{"formula": "amorphous In-Ga-Zn oxide (In:Ga:Zn = 1:1:4)", "case": "Zn atom (bonded to 4 O at 1.94 to 2.14 Å), defect-free, quenched sample 2", "xc": "r²SCAN with semicore states", "remark": "such values missed their lab check; a learned potential made the glass", "⁶⁷Zn quadrupole coupling constant (C_Q) [MHz]": 35.4}
{"formula": "amorphous InGaZnO4", "case": "Zn atom (neighbours O at 1.94, 2.02, 2.08 and 2.24 Å; H at 1.78 Å; nearest metal Zn at 2.93 Å; 1.78 Å from the defect) at interstitial H (charge -1; as H on metal; nearest metals Zn at 1.8 Å, Ga at 1.8 Å, In at 2.1 Å, In at 2.7 Å and Zn at 3.1 Å)", "xc": "HSE06 on r²SCAN geometries", "remark": "such values missed their lab check; a learned potential made the glass; usually not the lowest form at this charge; the sign means little, as η is near 1", "⁶⁷Zn quadrupole coupling constant (C_Q) [MHz]": 26.9, "EFG asymmetry parameter η": 0.94}
{"formula": "gallium zinc oxide (amorphous, 1 Ga per 5 Zn)", "case": "Zn atom (bonded to 4 O; 3.76 Å from the defect) at an O vacancy holding one H (charge +1; as H on metal; the missing O was bonded to 4 Zn; nearest metals Zn at 1.8 Å, Zn at 1.9 Å, Zn at 1.9 Å, Zn at 2.7 Å and Ga at 3.8 Å)", "xc": "LAK on r²SCAN geometries", "remark": "such values missed their lab check; a learned potential made the glass; the sign means little, as η is near 1", "⁶⁷Zn quadrupole coupling constant (C_Q) [MHz]": -24.7}
{"formula": "non-crystalline In–Ga–Zn oxide with [In]:[Ga]:[Zn] = 1:3:2", "case": "Zn atom (bonded to 3 O; 1.51 Å from the defect) at an O vacancy (charge 0; the missing O was bonded to 1 In, 1 Ga and 1 Zn; nearest metals Zn at 1.5 Å, Ga at 1.6 Å, In at 2.5 Å, Ga at 3.1 Å and Ga at 3.1 Å)", "xc": "r2SCAN meta-GGA", "remark": "such values missed their lab check; a learned potential made the glass; the sign means little, as η is near 1", "⁶⁷Zn quadrupole coupling constant (C_Q) [MHz]": 20.8, "EFG asymmetry parameter η": 0.97}
{"formula": "amorphous Ga-Zn oxide (Ga:Zn = 5:1)", "case": "Zn atom (bonded to 4 O at 1.97 to 2.10 Å), defect-free, quenched sample 2", "xc": "r2SCAN meta-GGA", "remark": "such values missed their lab check; a learned potential made the glass", "⁶⁷Zn quadrupole coupling constant (C_Q) [MHz]": 16.6, "EFG asymmetry parameter η": 0.18}
{"formula": "non-crystalline In–Ga–Zn oxide with [In]:[Ga]:[Zn] = 5:1:3", "case": "Zn atom (bonded to 4 O; 3.78 Å from the defect) at an O vacancy holding one H (charge +1; as H on metal; the missing O was bonded to 2 In and 2 Zn; nearest metals Zn at 1.7 Å, In at 2.5 Å, In at 2.7 Å, Zn at 2.8 Å and Ga at 3.1 Å)", "xc": "r2SCAN meta-GGA", "remark": "such values missed their lab check; a learned potential made the glass; includes a lasting rearrangement of the glass", "⁶⁷Zn quadrupole coupling constant (C_Q) [MHz]": 14.0, "EFG asymmetry parameter η": 0.47}
{"formula": "amorphous In-Zn oxide (In:Zn = 1:3)", "case": "Zn atom (bonded to 4 O; 3.20 Å from the defect) at interstitial H (charge +1; as a hydroxyl; nearest metals Zn at 2.5 Å, In at 2.6 Å, Zn at 2.6 Å, Zn at 2.6 Å and Zn at 2.6 Å)", "xc": "HSE06 on r²SCAN geometries", "remark": "such values missed their lab check; a learned potential made the glass; the sign means little, as η is near 1", "⁶⁷Zn quadrupole coupling constant (C_Q) [MHz]": 17.3}
{"formula": "gallium zinc oxide (amorphous, 1 Ga per 2 Zn)", "case": "Zn atom (bonded to 4 O; 2.44 Å from the defect) at interstitial H (charge -1; as a hydroxyl; nearest metals Ga at 2.3 Å, Zn at 2.3 Å, Zn at 2.4 Å, Zn at 2.6 Å and Zn at 2.7 Å)", "xc": "HSE06 on r²SCAN geometries", "remark": "such values missed their lab check; a learned potential made the glass; metals trap two of the electrons, and in HSE06 such forms are almost never as stable as charge +1; includes a lasting rearrangement of the glass; the sign means little, as η is near 1", "⁶⁷Zn quadrupole coupling constant (C_Q) [MHz]": -28.5}
{"formula": "amorphous In-Ga-Zn oxide (In:Ga:Zn = 1:3:6)", "case": "Zn atom (bonded to 4 O at 1.87 to 2.14 Å), defect-free, quenched sample 2", "xc": "r²SCAN with semicore states", "remark": "such values missed their lab check; a learned potential made the glass", "⁶⁷Zn quadrupole coupling constant (C_Q) [MHz]": -32.1}
{"formula": "non-crystalline In–Ga–Zn oxide with [In]:[Ga]:[Zn] = 5:1:6", "case": "Zn atom (bonded to 4 O; 3.09 Å from the defect) at an O vacancy holding one H (charge -1; as H on metal; the missing O was bonded to 1 In and 3 Zn; nearest metals Zn at 1.6 Å, Zn at 1.8 Å, In at 2.0 Å, Zn at 2.2 Å and Zn at 3.1 Å)", "xc": "HSE06 on r²SCAN geometries", "remark": "such values missed their lab check; a learned potential made the glass; it may ionize in a larger cell; metals trap two of the electrons, and in HSE06 such forms are almost never as stable as charge +1", "⁶⁷Zn quadrupole coupling constant (C_Q) [MHz]": -17.4}
{"formula": "non-crystalline In–Ga–Zn oxide with [In]:[Ga]:[Zn] = 2:1:1", "case": "Zn atom (bonded to 5 O; 2.65 Å from the defect) at an O vacancy (charge +2; the missing O was bonded to 2 In and 1 Ga; nearest metals In at 2.2 Å, Ga at 2.7 Å, Zn at 2.7 Å, In at 2.7 Å and Zn at 3.0 Å)", "xc": "HSE06 on r²SCAN geometries", "remark": "such values missed their lab check; a learned potential made the glass", "⁶⁷Zn quadrupole coupling constant (C_Q) [MHz]": 7.2}
{"formula": "indium zinc oxide (amorphous, 1 In per 1 Zn)", "case": "Zn atom (bonded to 3 O; to 4 O without the defect; 2.47 Å from the defect) at an O vacancy (charge +2; the missing O was bonded to 1 In and 3 Zn; nearest metals Zn at 2.0 Å, Zn at 2.2 Å, Zn at 2.5 Å, In at 2.6 Å and Zn at 3.4 Å)", "xc": "LAK on r²SCAN geometries", "remark": "such values missed their lab check; a learned potential made the glass", "⁶⁷Zn quadrupole coupling constant (C_Q) [MHz]": 49.5}